{"formula": "Ba4P2O", "sg": "Cmce", "xc": "HISS+SOC", "computed E_gap [eV]": 1.82}
{"formula": "CoSn2", "sg": "I4/mcm", "case": "+3% [110] uniaxial strain, lateral dimensions fixed", "xc": "HSE", "frequency of the lowest Γ-point optical mode (negative values denote imaginary frequencies) [cm^-1]": 93.61}
{"formula": "Zr2TiZn", "sg": "P4/mmm", "xc": "HSE", "Debye temperature ΘD from the average sound velocity [K]": 302.0}
{"formula": "Cs6H4IBr", "sg": "C2/m", "xc": "DD-r²SCANH", "computed minimum vertical band gap [eV]": 5.266}
{"formula": "AuBiS2", "sg": "R-3m", "case": "-1.5% biaxial strain in the (0001) plane", "xc": "N12", "volume [Å^3/atom]": 27.7}
{"formula": "Cs2Na2HfTe4", "sg": "C222", "xc": "HSE", "ΔHf [eV atom⁻¹]": -1.14}
{"formula": "WRuCoCu", "sg": "Pmmm", "xc": "r²SCAN+rVV10", "density of states within about 0.2 eV of the Fermi energy [states/eV per atom]": 0.460, "Fermi velocity averaged over the Fermi surface [10⁵ m/s]": 3.385}
{"formula": "CaCu3B", "sg": "P-6m2", "xc": "r²SCAN", "volume [Å^3/atom]": 14.2}
{"formula": "Ag2Cd2I3Cl3", "sg": "Cm", "xc": "GGA-PBEsol", "transverse elastic wave velocity in the polycrystal [km s⁻¹]": 1.045, "Debye temperature ΘD from the average sound velocity [K]": 114.2}
{"formula": "Ag2HgBr2I2", "sg": "P1", "case": "under biaxial strain of +0.75% in the (010) plane", "xc": "r²SCAN", "longest Ag bond length in the first coordination shell [Å]": 2.841, "out-of-plane strain normal to (010) [%]": -0.999}
{"formula": "TaTi3Si4", "sg": "Pm", "xc": "r²SCAN", "density of states within about 0.2 eV of the Fermi energy [states/eV per atom]": 0.469}
{"formula": "ZrTe2", "sg": "R-3m", "xc": "optB86b-vdW", "frequency of the lowest Γ-point optical mode (negative values denote imaginary frequencies) [cm^-1]": 96.35}
{"formula": "Ru2Ir", "sg": "P63/mmc", "xc": "r²SCAN", "density of states within about 0.2 eV of the Fermi energy [states/eV per atom]": 0.787, "isotropically averaged Drude plasma energy [eV]": 8.275, "bare in-plane plasma frequency ωp,ab [eV]": 8.346, "c-axis unscreened plasma energy [eV]": 8.130, "product of resistivity and electron mean free path, averaged over directions [10⁻¹⁶ Ω m²]": 5.013, "(ρλ)_ab [10⁻¹⁶ Ω m²]": 5.069}
{"formula": "Ti2VW", "sg": "Fm-3m", "xc": "PET-OMat-S (machine-learned potential)", "ΔHf [eV atom⁻¹]": 0.09}
{"formula": "Ni3AgN", "sg": "Pm-3m", "xc": "r²SCAN+SOC", "net magnetization [μB per atom]": 0.23}
{"formula": "HfSn2", "sg": "Cmcm", "xc": "HISS", "volume [Å^3/atom]": 22.4}
{"formula": "Ti2PdIn", "sg": "P4/mmm", "xc": "HSE", "computed E_gap [eV]": 0.00}
{"formula": "ZrTaSnSe6", "sg": "P3m1", "xc": "HSE06+D3(BJ)", "computed E_gap [eV]": 0.00}
{"formula": "BaGa2O4", "sg": "C2", "xc": "HSE", "computed E_gap [eV]": 4.90}
{"formula": "ordered Na0.5Li0.5InO2", "sg": "I-4", "xc": "MACE-MPA-0 (machine-learned potential)", "bulk elastic modulus [GPa]": 61}
{"formula": "CoTe2", "sg": "P-3m1", "xc": "GGA-PBEsol", "c-axis resistivity scaling figure of merit (ρ0λ) [10⁻¹⁶ Ω m²]": 25.15}
{"formula": "MoTa2NbC4", "sg": "P4/mmm", "xc": "r²SCAN+rVV10", "remark": "doubtful: it includes the strain energy of another functional's geometry", "ΔHf [eV atom⁻¹]": -0.49}
{"formula": "WMoIrPt", "sg": "Pmmm", "xc": "vdW-DF-cx", "density of states within about 0.2 eV of the Fermi energy [states/eV per atom]": 0.616, "Fermi velocity averaged over the Fermi surface [10⁵ m/s]": 4.809}
{"formula": "InZn", "sg": "Pmmn", "case": "in the unit cell of InSn", "xc": "GGA-PBEsol", "density of states within about 0.2 eV of the Fermi energy [states/eV per atom]": 0.447, "Fermi velocity averaged over the Fermi surface [10⁵ m/s]": 10.57, "isotropically averaged Drude plasma energy [eV]": 8.621, "product of resistivity and electron mean free path, averaged over directions [10⁻¹⁶ Ω m²]": 8.481}